At the BEEF-vdW on rescaled rev-vdW-DF2 geometries level, a layer of atomic H on the Al/Sc-terminated Al3Sc(111) surface (10.3 H atoms/nm²) (remark: the same calculation in rev-vdW-DF2 missed its lab check on pure metals) shows a mean adsorption energy per H atom (H taken from gaseous ½ H2, negative if exothermic) of -0.16 eV. According to rev-vdW-DF2, a layer of atomic H on the Al/Ir-terminated IrAl(110) surface (9.8 H atoms/nm²) (remark: this method missed its lab check on pure metals) has a mean adsorption energy per H atom (H taken from gaseous ½ H2, negative if exothermic) of -0.58 eV. At the r2SCAN+rVV10 on rescaled rev-vdW-DF2 geometries level, a layer of atomic H on the stepped Mo(321) surface (10.8 H atoms/nm²) (remark: the same calculation in rev-vdW-DF2 missed its lab check on pure metals) shows a mean adsorption energy per H atom (H taken from gaseous ½ H2, negative if exothermic) of -0.84 eV. At the rev-vdW-DF2 level, a layer of atomic H on the stepped Ir(211) surface (9.6 H atoms/nm²) (remark: this method missed its lab check on pure metals) shows a mean adsorption energy per H atom (H taken from gaseous ½ H2, negative if exothermic) of -0.65 eV. According to rev-vdW-DF2, a layer of atomic H on the Al-terminated Al3Ta(110) surface (10.0 H atoms/nm²) (remark: this method missed its lab check on pure metals) has a mean adsorption energy per H atom (H taken from gaseous ½ H2, negative if exothermic) of -0.13 eV. At the r2SCAN+rVV10 on rescaled rev-vdW-DF2 geometries level, a layer of atomic H on the Ru(0001) surface (15.7 H atoms/nm²) (remark: the same calculation in rev-vdW-DF2 missed its lab check on pure metals) shows a mean adsorption energy per H atom (H taken from gaseous ½ H2, negative if exothermic) of -0.64 eV. At the rev-vdW-DF2 level, a layer of atomic H on the Si-terminated tetragonal WSi2(112) surface (9.7 H atoms/nm²) (remark: this method missed its lab check on pure metals) shows a mean adsorption energy per H atom (H taken from gaseous ½ H2, negative if exothermic) of -0.43 eV. At the BEEF-vdW on rescaled rev-vdW-DF2 geometries level, a layer of atomic H on the Si-terminated IrSi(011) surface (axes b < a < c, 10.2 H atoms/nm²) (remark: the same calculation in rev-vdW-DF2 missed its lab check on pure metals) shows a mean adsorption energy per H atom (H taken from gaseous ½ H2, negative if exothermic) of -0.40 eV. At the RPBE on rescaled rev-vdW-DF2 geometries level, a layer of atomic H on the W(110) surface (15.8 H atoms/nm²) (remark: the same calculation in rev-vdW-DF2 missed its lab check on pure metals) shows a mean adsorption energy per H atom (H taken from gaseous ½ H2, negative if exothermic) of -0.52 eV.